Computed values

Crystal, Space group, System, Functional, Result, experiment
tetragonal Ca2MgIr4Ge3, P-4m2, "(101) facet, 2 Ca termination above IrGe and, on the other side, MgIr termination above IrGe", DFT (r2SCAN), "γ_avg 1.40 J m-2; average of the principal surface stresses (mean of both faces, tension positive) 1.1 N/m", -
orthorhombic RuIrO4, Cmmm, "(110) facet, O termination above Ru and, on the other side, O termination above Ir", DFT (r2SCAN), "γ_avg 2.08 J m-2; average of the principal surface stresses (mean of both faces, tension positive) 2.3 N/m", -
monoclinic Ca2HfSnN4, P2/m, "(10-1) facet, N termination above CaSn and, on the other side, CaHfN2 termination above N", DFT (r2SCAN), "γ_avg 0.93 J m-2; occupied surface-state energy referenced to the valence band top 0.32 eV; average of the principal surface stresses (mean of both faces, tension positive) 2.5 N/m", -
tetragonal Sr2Ir4AlSi3, P-4m2, "(001) facet, half a layer of Sr termination above Si and, on the other side, half a layer of Sr termination above Ir", DFT (r2SCAN), "γ_avg 1.28 J m-2; average of the principal surface stresses (mean of both faces, tension positive) 1.8 N/m", -
tetragonal Sc5SiSe4, I4/m, "(100) facet, half a layer of ScSe termination above ScSi and, on the other side, half a layer of ScSe termination above Se", DFT (r2SCAN), "γ_avg 0.88 J m-2; average of the principal surface stresses (mean of both faces, tension positive) 1.2 N/m", -
L12 PdCu3, Pm-3m, "(100) surface, ending in PdCu over 2 Cu and, on the other side, ending in 2 Cu over PdCu", DFT (r2SCAN), "γ_avg 1.75 J m-2; average of the principal surface stresses (mean of both faces, tension positive) 1.9 N/m", -
orthorhombic SrMg5Ga2, Immm, "(011) facet, Sr termination above Mg and, on the other side, Mg termination above Ga", DFT (r2SCAN), "γ_avg 0.90 J m-2; average of the principal surface stresses (mean of both faces, tension positive) 0.1 N/m", -
cubic W6Fe6C, Fd-3m, "(110) facet, half a layer of Fe termination above 2 W and, on the other side, half a layer of Fe termination above W2Fe3C", DFT (r2SCAN), "γ_avg 3.23 J m-2; average of the principal surface stresses (mean of both faces, tension positive) 2.8 N/m", -
monoclinic Ag2Ga2TeSe3, C2, "(110) facet, Ag termination above Se and, on the other side, Te termination above Ga", r2SCAN+rVV10, "γ_avg 0.47 J m-2; average of the principal surface stresses (mean of both faces, tension positive) 0.3 N/m", -
orthorhombic Sr3Rh8B6, Fmmm, "(111) facet, Rh termination above Sr and, on the other side, B termination above Sr", DFT (r2SCAN), "γ_avg 1.70 J m-2; average of the principal surface stresses (mean of both faces, tension positive) 1.5 N/m", -
Ba2CaCu2HgO6, P4/mmm, "(001) surface, ending in O over Ba and, on the other side, ending in Hg over O", DFT (r2SCAN), "γ_avg 1.06 J m-2; average of the principal surface stresses (mean of both faces, tension positive) 1.0 N/m", -
In3S4, Fd-3m, "(111) surface, ending in In over In and 3 S and, on the other side, ending in In over 3 S", DFT (r2SCAN), "γ_avg 0.047 J m-2; average of the principal surface stresses (mean of both faces, tension positive) 1.5 N/m", -
La2RhBi4, P-4m2, "(100) surface, ending in LaRhBi2 over LaBi2 and, on the other side, ending in LaBi2 over LaRhBi2", r2SCAN+rVV10, "γ_avg 0.94 J m-2; average of the principal surface stresses (mean of both faces, tension positive) 0.9 N/m", -
YZn5, P6/mmm, "(10-10) surface, ending in half a plane of Zn over 2 Zn and, on the other side, ending in half a plane of Zn over YZn", DFT (r2SCAN), "γ_avg 1.39 J m-2; average of the principal surface stresses (mean of both faces, tension positive) 1.0 N/m", -
tetragonal HgBeSe2, I-42d, "(101) facet, half a layer of Hg termination above Se", DFT (r2SCAN), "γ_avg 0.50 J m-2; occupied surface-state energy referenced to the valence band top 0.55 eV; average of the principal surface stresses (mean of both faces, tension positive) -0.1 N/m", -
orthorhombic Pr3Tl5, Cmcm, "(001) facet, Tl termination above 2 Pr and, on the other side, PrTl3 termination above Tl", DFT (r2SCAN), "γ_avg 0.86 J m-2; average of the principal surface stresses (mean of both faces, tension positive) 1.2 N/m", -
RhCuGa2, Cmme, "(010) surface, ending in RhGa over CuGa and, on the other side, ending in CuGa over RhGa", DFT (r2SCAN), "γ_avg 1.51 J m-2; average of the principal surface stresses (mean of both faces, tension positive) 2.8 N/m", -
ZnBe2Te3, Cc, "(33-1) surface, ending in ZnBe2Te3 over ZnBe2Te3", DFT (r2SCAN), "γ_avg 0.39 J m-2; depth of empty surface states below the conduction band minimum 0.28 eV; average of the principal surface stresses (mean of both faces, tension positive) 0.3 N/m", -
monoclinic Cu2InGaTe2Se2, C2, "(11-1) facet, Se termination above In and, on the other side, Cu termination above Te", r2SCAN+rVV10, "γ_avg 0.52 J m-2; average of the principal surface stresses (mean of both faces, tension positive) 0.2 N/m", -
cubic Sc3MgO, Pm-3m, "(100) facet, ScMg termination above Sc2O and, on the other side, Sc2O termination above ScMg", DFT (r2SCAN), "γ_avg 1.26 J m-2; average of the principal surface stresses (mean of both faces, tension positive) 1.5 N/m", -
open-framework Si (Si24), -, "(010) facet, half a layer of Si termination above Si and, on the other side, half a layer of Si termination above Si and Si", DFT (r2SCAN), "γ_avg 1.47 J m-2; depth of empty surface states below the conduction band minimum 0.41 eV; average of the principal surface stresses (mean of both faces, tension positive) 1.5 N/m", "Si (Fd-3m): surface energy = 1.24 J/m² (single crystal, solid-vapour)"
La2Rh3Sn5, Ibam, "(110) surface, ending in RhSn over 2 Sn and, on the other side, ending in La over Rh", DFT (r2SCAN), "γ_avg 1.20 J m-2; average of the principal surface stresses (mean of both faces, tension positive) 1.7 N/m", -
tetragonal HoNi2B2C, I4/mmm, "(001) facet, HoC termination above B and, on the other side, B termination above 2 Ni", DFT (r2SCAN), "γ_avg 2.09 J m-2; average of the principal surface stresses (mean of both faces, tension positive) 0.8 N/m", -
orthorhombic Mn3B4, Immm, "(011) facet, Mn termination above Mn and B and, on the other side, Mn termination above B", DFT (r2SCAN), "γ_avg 2.84 J m-2; average of the principal surface stresses (mean of both faces, tension positive) 0.2 N/m", -